[r2SCAN+rVV10] Cs2NiTe2S (space group P1): modulus of elasticity in shear = 9 GPa, elastic modulus = 25 GPa
[r²SCAN] Ti3SnO8 (space group P2): V/N = 10.7 A^3/atom